Relaxed structures from a DFT study of the reaction O-Zr(C5H5)(NMe2)2* + OH → O-Zr(C5H5)(NMe2)(OH)* + NMe2 (ligand's substitution by a radical; following O-H* + ZrCp(NMe2)3 → O-Zr(C5H5)(NMe2)2* + HNMe2; the grafted Zr is bonded to one O of the surface) on α-cristobalite SiO2(101) with 4.9 single silanols per nm²

They can include metastable forms and reference structures, such as a clean host or a free molecule. Learned potentials proposed many of the starting structures, and made any amorphous part.

A slab (C9H33N2O65Si32Zr, net moment 1 μB), relaxed in r2SCAN+rVV10 with the first 40 atoms held:
142
Lattice="12.8567 0 0 -2.0524 12.6918 0 0 0 25" pbc="T T F"
H 7.08 2.814 6
H 3.353 5.987 6
H -0.375 9.16 6
H 8.755 12.333 6
H 1.73 0.184 6.474
H 10.859 3.357 6.474
H 7.132 6.53 6.474
H 3.405 9.703 6.474
O 5.86 1.102 7.332
O 2.133 4.275 7.332
O 11.262 7.448 7.332
O 7.535 10.621 7.332
Si 6.589 2.542 7.355
Si 2.862 5.715 7.355
Si -0.866 8.888 7.355
Si 8.264 12.061 7.355
Si 2.254 0.295 7.843
O 9.267 0.518 7.774
Si 11.383 3.467 7.843
O 5.539 3.691 7.774
Si 7.656 6.64 7.843
O 1.812 6.864 7.774
Si 3.929 9.813 7.843
O 10.941 10.037 7.774
O 0 2.816 7.898
O 9.129 5.989 7.898
O 5.402 9.162 7.898
O 1.675 12.335 7.898
Si 5.232 0.017 8.345
O 2.383 1.84 8.29
Si 1.505 3.19 8.345
O 11.512 5.013 8.29
Si 10.634 6.363 8.345
O 7.785 8.186 8.29
Si 6.907 9.536 8.345
O 4.058 11.358 8.29
O 7.806 2.577 8.414
O 4.078 5.75 8.414
O 0.351 8.923 8.414
O 9.481 12.096 8.414
Si 9.104 1.72 8.848
Si 5.381 4.895 8.847
Si 10.774 11.239 8.849
O 10.409 2.672 8.865
O 6.681 5.852 8.862
Si 1.649 8.062 8.852
O 2.951 9.019 8.864
O -0.773 12.185 8.867
O 1.546 3.802 9.835
O 10.696 7.012 9.818
O 6.948 10.187 9.819
O 5.22 0.616 9.852
O 8.891 1.155 10.344
O 5.221 4.326 10.348
O 1.462 7.455 10.339
O 10.506 10.688 10.344
O 9.306 5.275 11.193
O 5.49 8.512 11.198
Si 4.63 0.389 11.345
O 0.183 2.079 11.278
Si 0.936 3.516 11.298
Si 10.051 6.71 11.256
Si 6.295 9.916 11.261
O 1.784 11.671 11.374
O -0.125 4.693 11.638
O 8.994 7.876 11.608
O 5.292 11.115 11.642
O 3.644 1.607 11.741
Si 9.441 1.328 11.856
Si 5.74 4.555 11.864
Si 1.964 7.644 11.867
O -0.321 10.138 11.906
Si 11.068 10.791 11.855
O 10.91 0.678 11.986
O 7.21 3.924 12.091
O 3.449 7.042 12.08
O 5.877 6.125 12.23
O 9.587 2.884 12.274
Si 8.759 4.267 12.344
Si 4.982 7.464 12.329
O 2.068 9.201 12.26
O 5.84 0.406 12.421
Si 12.429 1.05 12.376
O 2.097 3.578 12.413
O 11.211 6.726 12.384
O 7.465 9.887 12.379
Si 1.178 10.551 12.385
O -1.652 12.338 12.353
Si 8.769 9.006 12.743
O 8.423 0.562 12.843
Si 3.455 2.789 12.848
O 4.698 3.823 12.838
Si -0.336 5.846 12.752
O 0.942 6.834 12.833
O 10.056 9.984 12.836
Si 5.107 12.246 12.789
O 12.545 1.738 13.843
O 8.974 4.99 13.797
O 5.158 8.169 13.795
O 1.178 11.074 13.883
H -0.475 12.625 14.041
H 9.88 4.954 14.136
O -0.683 5.15 14.189
H 8.681 7.347 14.23
H 6.055 8.15 14.154
O 8.422 8.274 14.16
O 4.942 11.548 14.247
H -0.36 4.248 14.304
H 4.947 10.584 14.251
H 0.344 1.319 14.444
O 3.35 2.255 14.356
H 2.718 1.506 14.558
O 1.743 0.307 14.921
H 3.104 9.36 14.921
H 9.784 11.3 15.331
H 10.328 9.034 15.684
Zr 0.665 11.324 15.813
H 1.012 8.074 15.913
C 2.625 9.589 15.86
H 5.179 0.765 15.991
N -1.254 10.625 16.198
C 10.428 11.496 16.2
H 10.701 12.548 16.186
H -0.956 8.525 16.292
C 1.495 8.919 16.379
C 11.118 9.269 16.407
H 3.786 11.313 16.606
H 4.506 2.231 16.737
C 2.968 10.623 16.742
C 4.626 1.151 16.847
N 3.349 0.502 16.968
H 2.059 2.106 17.142
H 9.824 11.307 17.099
H 10.677 9.153 17.41
C 1.15 9.526 17.609
C 2.384 1.239 17.734
H 5.212 0.957 17.757
C 2.054 10.584 17.836
H 1.511 0.626 17.959
H 0.33 9.246 18.251
H 2.824 1.623 18.662
H 2.074 11.223 18.707

A slab (C9H33N2O65Si32Zr, net moment 1 μB), relaxed in r2SCAN+rVV10 with the first 40 atoms held:
142
Lattice="12.8567 0 0 -2.0524 12.6918 0 0 0 25" pbc="T T F"
H 7.08 2.814 6
H 3.353 5.987 6
H -0.375 9.16 6
H 8.755 12.333 6
H 1.73 0.184 6.474
H 10.859 3.357 6.474
H 7.132 6.53 6.474
H 3.405 9.703 6.474
O 5.86 1.102 7.332
O 2.133 4.275 7.332
O 11.262 7.448 7.332
O 7.535 10.621 7.332
Si 6.589 2.542 7.355
Si 2.862 5.715 7.355
Si -0.866 8.888 7.355
Si 8.264 12.061 7.355
Si 2.254 0.295 7.843
O 9.267 0.518 7.774
Si 11.383 3.467 7.843
O 5.539 3.691 7.774
Si 7.656 6.64 7.843
O 1.812 6.864 7.774
Si 3.929 9.813 7.843
O 10.941 10.037 7.774
O 0 2.816 7.898
O 9.129 5.989 7.898
O 5.402 9.162 7.898
O 1.675 12.335 7.898
Si 5.232 0.017 8.345
O 2.383 1.84 8.29
Si 1.505 3.19 8.345
O 11.512 5.013 8.29
Si 10.634 6.363 8.345
O 7.785 8.186 8.29
Si 6.907 9.536 8.345
O 4.058 11.358 8.29
O 7.806 2.577 8.414
O 4.078 5.75 8.414
O 0.351 8.923 8.414
O 9.481 12.096 8.414
Si 10.778 11.238 8.847
Si 9.114 1.721 8.859
O 10.406 2.686 8.861
Si 5.374 4.89 8.866
O 6.68 5.845 8.862
Si 1.65 8.068 8.851
O 2.955 9.02 8.864
O -0.773 12.188 8.866
O 1.483 3.895 9.778
O 10.672 7.011 9.82
O 6.951 10.168 9.824
O 5.212 0.597 9.855
O 10.549 10.652 10.335
O 9.007 1.167 10.378
O 5.177 4.352 10.38
O 1.442 7.532 10.361
Si 0.875 3.659 11.241
O 9.157 5.367 11.205
Si 9.963 6.769 11.238
O 5.426 8.547 11.23
Si 6.242 9.948 11.247
Si 4.585 0.478 11.345
O 0.172 2.199 11.297
O 8.946 7.987 11.541
O 5.259 11.19 11.536
O 1.705 11.775 11.476
O 3.636 1.744 11.62
O -0.223 4.81 11.563
Si 9.457 1.413 11.923
Si 5.614 4.56 11.933
Si 1.894 7.739 11.9
Si 11.035 10.869 11.859
O 3.363 7.129 12.148
O -0.368 10.213 12.089
O 7.101 3.972 12.171
O -1.677 12.421 12.239
O 10.941 0.887 12.275
O 9.488 2.987 12.289
O 2.092 3.838 12.26
O 5.745 6.141 12.293
O 1.997 9.289 12.348
O 5.81 0.464 12.415
Si 8.644 4.353 12.369
O 11.096 6.782 12.398
Si 4.906 7.513 12.372
O 7.381 9.932 12.401
Si 12.526 1.17 12.454
Si 1.139 10.66 12.499
Si -0.425 5.918 12.719
Si 8.715 9.079 12.711
Si 5.085 12.284 12.724
O 8.399 0.598 12.834
Si 3.269 2.833 12.803
O 0.835 6.927 12.823
O 9.971 10.096 12.823
O 4.598 3.796 12.921
O 8.89 5.098 13.811
O 5.094 8.243 13.829
O 0.094 1.765 13.906
H 1.101 1.934 13.996
O 1.207 11.188 14.026
O 2.692 2.146 14.094
H 9.797 5.033 14.141
H 8.63 7.351 14.13
O 8.463 8.304 14.127
H -1.38 8.62 14.069
H 4.841 10.524 14.062
O 4.944 11.482 14.135
O -0.751 5.204 14.152
H 5.993 8.238 14.181
H -0.312 4.364 14.333
H 0.287 8.552 14.655
H 5.541 0.327 15.023
C -0.75 8.658 14.964
H 3.341 1.347 15.199
H 9.841 10.084 15.437
H 0.637 0.537 15.548
H 5.498 2.039 15.489
H -1.037 7.803 15.589
N -0.965 9.904 15.639
C 5.248 1.02 15.806
H 2.371 8.699 15.887
Zr 0.708 11.524 15.903
N 3.806 0.904 16.059
O -0.865 12.65 16.096
C 10.591 10.019 16.234
H 3.848 10.872 16.376
C 2.153 9.459 16.624
H 5.82 0.787 16.707
H 10.344 9.121 16.812
H 10.53 10.914 16.848
H 3.654 2.837 16.895
C 2.938 10.594 16.887
C 3.406 1.802 17.153
H 2.333 1.726 17.314
C 1.022 9.503 17.478
H 0.255 8.75 17.554
C 2.298 11.342 17.909
H 3.929 1.544 18.077
C 1.114 10.671 18.276
H 2.663 12.259 18.341
H 0.41 10.983 19.033

A slab (C9H33N2O65Si32Zr, net moment 1 μB), relaxed in r2SCAN+rVV10 with the first 40 atoms held:
142
Lattice="12.8567 0 0 -2.0524 12.6918 0 0 0 25" pbc="T T F"
H 7.08 2.814 6
H 3.353 5.987 6
H -0.375 9.16 6
H 8.755 12.333 6
H 1.73 0.184 6.474
H 10.859 3.357 6.474
H 7.132 6.53 6.474
H 3.405 9.703 6.474
O 5.86 1.102 7.332
O 2.133 4.275 7.332
O 11.262 7.448 7.332
O 7.535 10.621 7.332
Si 6.589 2.542 7.355
Si 2.862 5.715 7.355
Si -0.866 8.888 7.355
Si 8.264 12.061 7.355
Si 2.254 0.295 7.843
O 9.267 0.518 7.774
Si 11.383 3.467 7.843
O 5.539 3.691 7.774
Si 7.656 6.64 7.843
O 1.812 6.864 7.774
Si 3.929 9.813 7.843
O 10.941 10.037 7.774
O 0 2.816 7.898
O 9.129 5.989 7.898
O 5.402 9.162 7.898
O 1.675 12.335 7.898
Si 5.232 0.017 8.345
O 2.383 1.84 8.29
Si 1.505 3.19 8.345
O 11.512 5.013 8.29
Si 10.634 6.363 8.345
O 7.785 8.186 8.29
Si 6.907 9.536 8.345
O 4.058 11.358 8.29
O 7.806 2.577 8.414
O 4.078 5.75 8.414
O 0.351 8.923 8.414
O 9.481 12.096 8.414
Si 5.38 4.893 8.848
Si 1.648 8.06 8.848
Si 9.103 1.721 8.85
O 10.409 2.672 8.865
O 6.68 5.851 8.861
O 2.95 9.018 8.865
Si 10.782 11.24 8.855
O -0.773 12.195 8.864
O 5.217 0.653 9.829
O 1.534 3.817 9.829
O 10.685 7.018 9.816
O 6.913 10.179 9.826
O 5.215 4.31 10.342
O 1.441 7.428 10.319
O 8.891 1.162 10.351
O 10.605 10.695 10.37
O 9.257 5.321 11.204
Si 4.601 0.448 11.307
O 0.144 2.135 11.29
Si 0.908 3.567 11.289
Si 10.019 6.749 11.252
O 5.443 8.563 11.274
Si 6.259 9.96 11.283
O 1.765 11.722 11.343
O -0.144 4.755 11.615
O 8.978 7.935 11.584
O 5.277 11.186 11.643
O 3.599 1.661 11.673
Si 1.952 7.645 11.838
Si 9.425 1.363 11.866
Si 5.717 4.561 11.861
Si 11.093 10.842 11.908
O 10.893 0.719 12.023
O 7.184 3.933 12.111
O 3.419 7.011 12.061
O -0.287 10.24 12.131
O 5.856 6.137 12.189
O 2.088 9.215 12.152
O 9.57 2.924 12.261
O 5.812 0.493 12.375
Si 12.411 1.107 12.395
O 2.067 3.634 12.405
Si 8.73 4.299 12.351
O 11.175 6.766 12.386
Si 4.941 7.458 12.352
O 7.445 9.936 12.384
Si 1.278 10.591 12.401
O -1.672 12.399 12.379
Si -0.364 5.895 12.743
Si 8.751 9.053 12.732
Si 3.413 2.812 12.813
O 4.667 3.834 12.838
O 0.907 6.894 12.829
O 10.034 10.036 12.831
Si 5.067 12.327 12.78
O 8.409 0.603 12.864
O 8.948 5.013 13.807
O 12.542 1.804 13.861
O 5.045 8.059 13.859
O 1.603 11.079 13.891
H 9.856 4.992 14.14
O -0.704 5.185 14.174
H 8.637 7.372 14.201
H 5.926 8.281 14.182
O 8.434 8.314 14.15
H -0.735 12.49 14.19
O 3.278 2.215 14.294
H -0.369 4.288 14.291
H 4.006 11.212 14.341
O 4.845 11.682 14.254
H 0.33 1.395 14.469
H 2.663 1.443 14.464
O 1.748 0.23 14.943
H -0.328 8.538 14.884
H 10.788 8.755 14.986
H 3.501 9.276 15.324
C -1.126 8.947 15.507
H 9.846 10.829 15.49
N -0.96 10.374 15.713
Zr 0.867 11.336 15.736
H 5.426 0.788 15.783
C 2.906 9.626 16.156
C 10.665 10.958 16.211
H 1.325 8.077 16.262
H 4.728 2.302 16.4
H 10.784 12.028 16.391
H -1.151 8.382 16.454
C 4.856 1.235 16.597
C 1.746 8.991 16.647
N 3.574 0.597 16.744
H 3.967 11.454 16.813
H 2.31 2.218 16.922
C 3.137 10.775 16.929
H 10.345 10.483 17.151
H 5.425 1.121 17.531
C 2.637 1.358 17.52
C 1.255 9.74 17.74
H 1.759 0.763 17.773
C 2.114 10.846 17.923
H 0.382 9.504 18.33
H 3.101 1.747 18.434
H 2.047 11.577 18.715

A slab (C7H27NO65Si32Zr), relaxed in r2SCAN+rVV10 with the first 40 atoms held:
133
Lattice="12.8567 0 0 -2.0524 12.6918 0 0 0 25" pbc="T T F"
H 7.08 2.814 6
H 3.353 5.987 6
H -0.375 9.16 6
H 8.755 12.333 6
H 1.73 0.184 6.474
H 10.859 3.357 6.474
H 7.132 6.53 6.474
H 3.405 9.703 6.474
O 5.86 1.102 7.332
O 2.133 4.275 7.332
O 11.262 7.448 7.332
O 7.535 10.621 7.332
Si 6.589 2.542 7.355
Si 2.862 5.715 7.355
Si -0.866 8.888 7.355
Si 8.264 12.061 7.355
Si 2.254 0.295 7.843
O 9.267 0.518 7.774
Si 11.383 3.467 7.843
O 5.539 3.691 7.774
Si 7.656 6.64 7.843
O 1.812 6.864 7.774
Si 3.929 9.813 7.843
O 10.941 10.037 7.774
O 0 2.816 7.898
O 9.129 5.989 7.898
O 5.402 9.162 7.898
O 1.675 12.335 7.898
Si 5.232 0.017 8.345
O 2.383 1.84 8.29
Si 1.505 3.19 8.345
O 11.512 5.013 8.29
Si 10.634 6.363 8.345
O 7.785 8.186 8.29
Si 6.907 9.536 8.345
O 4.058 11.358 8.29
O 7.806 2.577 8.414
O 4.078 5.75 8.414
O 0.351 8.923 8.414
O 9.481 12.096 8.414
Si 10.776 11.238 8.85
Si 9.108 1.72 8.852
O 10.408 2.678 8.863
Si 5.377 4.892 8.858
O 6.681 5.846 8.864
Si 1.649 8.065 8.852
O 2.954 9.018 8.865
O -0.774 12.188 8.865
O 5.239 0.645 9.839
O 1.518 3.849 9.809
O 10.671 7.004 9.823
O 6.953 10.166 9.825
O 1.446 7.492 10.35
O 10.534 10.663 10.339
O 8.939 1.152 10.356
O 5.188 4.338 10.368
O 0.137 2.136 11.243
O 9.22 5.323 11.219
O 5.494 8.488 11.227
Si 4.607 0.389 11.307
Si 0.881 3.576 11.258
Si 10 6.741 11.259
Si 6.281 9.907 11.26
O 1.76 11.668 11.251
O -0.169 4.756 11.607
O 8.974 7.939 11.598
O 5.262 11.113 11.579
O 3.605 1.593 11.701
Si 9.423 1.357 11.89
Si 5.665 4.527 11.907
Si 1.922 7.69 11.884
Si 11.058 10.838 11.86
O -0.334 10.185 12.002
O 10.901 0.762 12.139
O 7.146 3.931 12.133
O 3.4 7.084 12.11
O 9.521 2.921 12.284
O 2.068 3.646 12.341
O 5.775 6.092 12.312
O 2.037 9.246 12.296
O -1.657 12.394 12.268
O 5.788 0.368 12.417
Si 12.458 1.105 12.382
Si 8.693 4.301 12.368
O 11.153 6.755 12.396
Si 4.939 7.47 12.365
O 7.433 9.918 12.396
Si 1.186 10.624 12.354
Si -0.384 5.886 12.746
Si 5.078 12.221 12.75
O 8.373 0.562 12.826
Si 3.343 2.757 12.807
O 0.885 6.886 12.836
Si 8.755 9.057 12.75
O 10.025 10.057 12.839
O 4.643 3.729 12.871
O -0.161 1.786 13.843
O 8.917 5.015 13.822
O 5.106 8.205 13.821
O 1.317 11.3 13.799
H 4.846 10.503 14.137
H 0.756 1.765 14.165
O 2.868 2.179 14.228
H 9.822 4.968 14.161
O -0.725 5.174 14.174
H 8.7 7.396 14.243
H 6 8.197 14.187
O 8.439 8.322 14.171
O 4.948 11.462 14.182
H -0.355 4.296 14.321
H 3.341 1.557 14.871
H 2.67 8.9 15.089
H 5.78 0.287 15.442
Zr 0.971 11.54 15.727
H 5.517 1.982 15.881
H -1.837 11.713 15.934
O -0.912 11.945 15.87
H 0.191 8.462 16.016
C 2.237 9.339 15.977
N 3.864 0.707 16.212
C 5.302 0.944 16.169
C 0.928 9.114 16.463
H 3.867 10.663 16.712
C 2.87 10.264 16.835
H 3.383 2.596 17.028
H 5.768 0.767 17.148
C 3.227 1.53 17.238
H 2.152 1.347 17.261
C 0.756 9.896 17.632
C 1.955 10.609 17.861
H 3.641 1.322 18.234
H -0.141 9.951 18.231
H 2.14 11.303 18.668

A slab (C7H27NO65Si32Zr), relaxed in r2SCAN+rVV10 with the first 40 atoms held:
133
Lattice="12.8567 0 0 -2.0524 12.6918 0 0 0 27.5" pbc="T T F"
H 7.08 2.814 6
H 3.353 5.987 6
H -0.375 9.16 6
H 8.755 12.333 6
H 1.73 0.184 6.474
H 10.859 3.357 6.474
H 7.132 6.53 6.474
H 3.405 9.703 6.474
O 5.86 1.102 7.332
O 2.133 4.275 7.332
O 11.262 7.448 7.332
O 7.535 10.621 7.332
Si 6.589 2.542 7.355
Si 2.862 5.715 7.355
Si -0.866 8.888 7.355
Si 8.264 12.061 7.355
Si 2.254 0.295 7.843
O 9.267 0.518 7.773
Si 11.383 3.467 7.843
O 5.539 3.691 7.773
Si 7.656 6.64 7.843
O 1.812 6.864 7.773
Si 3.929 9.813 7.843
O 10.941 10.037 7.773
O 0 2.816 7.898
O 9.129 5.989 7.898
O 5.402 9.162 7.898
O 1.675 12.335 7.898
Si 5.232 0.017 8.345
O 2.383 1.84 8.29
Si 1.505 3.19 8.345
O 11.512 5.013 8.29
Si 10.634 6.363 8.345
O 7.785 8.186 8.29
Si 6.907 9.536 8.345
O 4.058 11.358 8.29
O 7.806 2.577 8.414
O 4.078 5.75 8.414
O 0.351 8.923 8.414
O 9.481 12.096 8.414
Si 10.773 11.237 8.847
Si 9.109 1.72 8.851
O 10.408 2.679 8.862
Si 5.378 4.891 8.85
O 6.68 5.848 8.863
Si 1.651 8.064 8.852
O 2.952 9.021 8.864
O -0.775 12.185 8.867
O 5.242 0.643 9.837
O 1.534 3.829 9.823
O 10.683 7.012 9.818
O 6.906 10.182 9.827
O 5.197 4.299 10.342
O 1.474 7.469 10.346
O 10.498 10.658 10.328
O 8.959 1.149 10.355
O 0.155 2.111 11.248
O 9.242 5.319 11.198
Si 4.607 0.392 11.301
Si 0.897 3.552 11.273
Si 10.018 6.738 11.254
O 5.5 8.511 11.265
Si 6.283 9.928 11.292
O 1.764 11.671 11.263
O -0.149 4.734 11.626
O 8.986 7.926 11.601
O 3.603 1.6 11.683
O 5.272 11.118 11.699
Si 11.064 10.803 11.834
Si 9.453 1.364 11.884
Si 5.705 4.513 11.865
Si 1.958 7.672 11.879
O -0.329 10.138 11.898
O 10.921 0.744 12.145
O 7.18 3.898 12.091
O 3.432 7.066 12.128
O 5.828 6.081 12.221
O 9.577 2.93 12.261
Si 8.719 4.293 12.344
O 2.055 9.235 12.263
Si 1.168 10.589 12.317
O -1.635 12.356 12.258
O 5.782 0.394 12.415
Si 12.482 1.068 12.377
O 2.061 3.599 12.39
O 11.175 6.746 12.385
Si 4.98 7.445 12.374
O 7.476 9.933 12.384
Si -0.363 5.882 12.749
O 8.389 0.61 12.829
Si 3.386 2.761 12.799
O 4.672 3.744 12.839
O 0.913 6.873 12.829
Si 8.773 9.046 12.751
O 10.063 10.021 12.842
Si 5.083 12.284 12.81
O -0.111 1.722 13.85
O 8.918 5.01 13.8
O 1.208 11.209 13.789
O 5.179 8.07 13.862
H 0.818 1.76 14.126
H 9.815 4.959 14.16
O -0.712 5.195 14.186
H 8.683 7.384 14.242
H 6.09 8.21 14.152
O 8.434 8.313 14.166
O 3.032 2.162 14.257
O 4.959 11.738 14.328
H -0.313 4.338 14.37
H 4.346 11.024 14.583
H 3.727 1.705 14.79
H 1.691 8.878 15.153
H 5.59 0.569 15.271
H 3.325 8.238 15.292
H -1.506 12.137 15.276
O 4.715 0.623 15.682
Zr 1.636 11.592 15.675
C 2.573 8.844 15.806
N 3.075 10.19 16.074
C -0.86 11.948 16.122
H -0.862 9.725 16.244
H 5.019 9.601 16.635
C -0.514 10.674 16.631
H 1.838 1.298 16.735
H 2.281 8.334 16.734
C 1.866 0.229 16.892
C 4.175 10.186 17.02
H 4.526 11.204 17.199
C 0.369 10.86 17.725
C 0.572 12.251 17.882
H 3.878 9.744 17.982
H 0.807 10.079 18.329
H 3.266 0.031 18.612

A slab (C7H27NO65Si32Zr), relaxed in r2SCAN+rVV10 with the first 40 atoms held:
133
Lattice="12.8567 0 0 -2.0524 12.6918 0 0 0 27.5" pbc="T T F"
H 7.08 2.814 6
H 3.353 5.987 6
H -0.375 9.16 6
H 8.755 12.333 6
H 1.73 0.184 6.474
H 10.859 3.357 6.474
H 7.132 6.53 6.474
H 3.405 9.703 6.474
O 5.86 1.102 7.332
O 2.133 4.275 7.332
O 11.262 7.448 7.332
O 7.535 10.621 7.332
Si 6.589 2.542 7.355
Si 2.862 5.715 7.355
Si -0.866 8.888 7.355
Si 8.264 12.061 7.355
Si 2.254 0.295 7.843
O 9.267 0.518 7.773
Si 11.383 3.467 7.843
O 5.539 3.691 7.773
Si 7.656 6.64 7.843
O 1.812 6.864 7.773
Si 3.929 9.813 7.843
O 10.941 10.037 7.773
O 0 2.816 7.898
O 9.129 5.989 7.898
O 5.402 9.162 7.898
O 1.675 12.335 7.898
Si 5.232 0.017 8.345
O 2.383 1.84 8.29
Si 1.505 3.19 8.345
O 11.512 5.013 8.29
Si 10.634 6.363 8.345
O 7.785 8.186 8.29
Si 6.907 9.536 8.345
O 4.058 11.358 8.29
O 7.806 2.577 8.414
O 4.078 5.75 8.414
O 0.351 8.923 8.414
O 9.481 12.096 8.414
Si 9.102 1.721 8.843
Si 5.379 4.892 8.845
O 10.41 2.67 8.866
O 6.681 5.848 8.863
Si 1.652 8.065 8.85
O 2.953 9.022 8.864
Si 10.774 11.238 8.852
O -0.775 12.188 8.866
O 5.255 0.646 9.835
O 1.547 3.791 9.843
O 10.696 6.99 9.831
O 6.921 10.186 9.824
O 8.862 1.16 10.334
O 5.195 4.293 10.331
O 1.486 7.472 10.346
O 10.524 10.671 10.344
O 9.308 5.239 11.199
O 5.555 8.466 11.234
O 1.785 11.659 11.24
Si 4.634 0.376 11.303
O 0.171 2.093 11.314
Si 0.946 3.515 11.311
Si 10.055 6.673 11.271
Si 6.314 9.894 11.287
O 9.007 7.839 11.642
O 3.638 1.579 11.708
O -0.092 4.71 11.659
O 5.283 11.055 11.716
Si 9.438 1.297 11.835
Si 5.741 4.488 11.84
O 10.902 0.632 11.906
Si 2.006 7.679 11.866
O -0.302 10.151 11.925
Si 11.078 10.791 11.86
O 7.212 3.844 12.019
O 3.477 7.058 12.097
O 5.881 6.051 12.21
O 9.607 2.848 12.291
Si 8.746 4.215 12.326
O 2.09 9.238 12.259
Si 1.204 10.596 12.319
O -1.666 12.331 12.347
O 5.812 0.348 12.413
Si 12.406 1.018 12.359
O 2.106 3.557 12.432
O 11.207 6.664 12.411
Si 5.029 7.415 12.353
O 7.515 9.89 12.368
O 8.421 0.538 12.825
Si 3.447 2.734 12.836
O 4.721 3.736 12.83
Si -0.287 5.873 12.764
O 0.973 6.88 12.832
Si 8.797 8.993 12.759
O 10.096 9.952 12.84
Si 5.101 12.227 12.82
O 8.885 4.936 13.789
O 5.219 8.046 13.838
O 1.281 11.233 13.783
O 12.471 1.6 13.874
H 12.215 2.514 14.02
H 6.127 8.192 14.137
H 9.729 4.824 14.239
O -0.54 5.194 14.233
O 8.439 8.29 14.186
O 3.217 2.159 14.319
H 8.677 7.359 14.269
O 4.99 11.694 14.341
H 4.345 11.019 14.639
H 3.98 1.797 14.824
H 0.232 5.083 14.793
H 1.839 8.871 15.057
H 5.82 0.547 15.324
H -1.348 12.571 15.308
H 3.457 8.274 15.422
Zr 1.71 11.743 15.64
O 4.945 0.667 15.721
C 2.637 8.89 15.805
H -0.918 10.043 16.119
N 3.083 10.258 16.051
C -0.73 12.261 16.138
C -0.495 10.933 16.565
H 2.253 8.426 16.725
H 4.975 9.725 16.817
H 2.146 1.503 16.859
C 2.08 0.431 16.964
C 4.089 10.31 17.098
H 4.411 11.339 17.269
C 0.41 10.974 17.657
C 0.727 12.331 17.904
H 3.71 9.901 18.046
H 0.786 10.122 18.205
H 3.466 0.005 18.654

A slab (C7H27NO65Si32Zr), relaxed in r2SCAN+rVV10 with the first 40 atoms held:
133
Lattice="12.8567 0 0 -2.0524 12.6918 0 0 0 27.5" pbc="T T F"
H 7.08 2.814 6
H 3.353 5.987 6
H -0.375 9.16 6
H 8.755 12.333 6
H 1.73 0.184 6.474
H 10.859 3.357 6.474
H 7.132 6.53 6.474
H 3.405 9.703 6.474
O 5.86 1.102 7.332
O 2.133 4.275 7.332
O 11.262 7.448 7.332
O 7.535 10.621 7.332
Si 6.589 2.542 7.355
Si 2.862 5.715 7.355
Si -0.866 8.888 7.355
Si 8.264 12.061 7.355
Si 2.254 0.295 7.843
O 9.267 0.518 7.773
Si 11.383 3.467 7.843
O 5.539 3.691 7.773
Si 7.656 6.64 7.843
O 1.812 6.864 7.773
Si 3.929 9.813 7.843
O 10.941 10.037 7.773
O 0 2.816 7.898
O 9.129 5.989 7.898
O 5.402 9.162 7.898
O 1.675 12.335 7.898
Si 5.232 0.017 8.345
O 2.383 1.84 8.29
Si 1.505 3.19 8.345
O 11.512 5.013 8.29
Si 10.634 6.363 8.345
O 7.785 8.186 8.29
Si 6.907 9.536 8.345
O 4.058 11.358 8.29
O 7.806 2.577 8.414
O 4.078 5.75 8.414
O 0.351 8.923 8.414
O 9.481 12.096 8.414
Si 9.104 1.72 8.848
Si 10.773 11.237 8.846
O 10.408 2.672 8.865
Si 5.379 4.893 8.854
O 6.682 5.848 8.863
Si 1.65 8.066 8.855
O 2.955 9.018 8.864
O -0.774 12.186 8.867
O 5.237 0.636 9.845
O 1.539 3.818 9.825
O 10.683 7.004 9.824
O 6.97 10.165 9.824
O 8.884 1.15 10.341
O 10.51 10.655 10.329
O 5.205 4.332 10.36
O 1.456 7.51 10.363
O 9.293 5.274 11.213
O 5.523 8.468 11.21
Si 4.632 0.366 11.322
O 0.147 2.124 11.275
Si 0.924 3.544 11.287
Si 10.039 6.709 11.265
Si 6.307 9.886 11.259
O 1.792 11.641 11.265
O -0.115 4.738 11.626
O 8.99 7.883 11.625
O 5.283 11.082 11.59
O 3.629 1.555 11.753
Si 11.058 10.812 11.839
Si 9.43 1.313 11.856
Si 5.708 4.52 11.889
Si 1.945 7.691 11.896
O -0.332 10.153 11.935
O 10.903 0.677 11.982
O 7.192 3.921 12.098
O 3.426 7.088 12.101
O 9.558 2.868 12.283
O 5.81 6.083 12.299
O 2.035 9.24 12.347
Si 1.168 10.609 12.348
O -1.652 12.36 12.277
O 5.82 0.338 12.424
Si 12.43 1.06 12.359
O 2.108 3.601 12.375
Si 8.742 4.257 12.356
O 11.196 6.736 12.396
Si 4.97 7.457 12.356
O 7.46 9.88 12.395
O 8.409 0.523 12.827
Si 3.403 2.742 12.843
Si -0.344 5.865 12.759
Si 8.779 9.019 12.757
O 10.052 10.017 12.838
Si 5.108 12.189 12.762
O 4.695 3.724 12.852
O 0.92 6.873 12.852
O 12.571 1.726 13.828
O 8.959 4.972 13.812
O 5.147 8.192 13.809
O 1.183 11.311 13.792
H 4.888 10.47 14.148
H 9.862 4.921 14.157
O -0.691 5.16 14.187
H 6.044 8.18 14.17
O 8.481 8.306 14.194
O 4.985 11.43 14.192
O 3.043 2.231 14.317
H 8.715 7.371 14.258
H -0.288 4.299 14.356
H 0.153 1.159 14.495
H 0.38 8.482 14.845
H 3.453 1.529 14.868
O -1.363 12.47 15.506
Zr 0.429 11.6 15.593
H 10.635 12.11 15.736
H 3.436 12.297 15.654
C 0.359 9.057 15.76
H 11.042 9.344 16.121
H 5.593 1.278 16.2
H 2.523 9.341 16.197
N 3.67 0.419 16.347
C 5.119 0.308 16.402
C -0.793 9.513 16.433
C 1.493 9.511 16.476
H 3.552 2.342 17.208
H 2.066 1.392 17.303
C 3.155 1.33 17.36
H 3.409 12.667 17.393
C -0.375 10.246 17.573
C 1.039 10.238 17.605
H -1.023 10.732 18.288
H 3.437 1.007 18.372
H 1.663 10.709 18.35
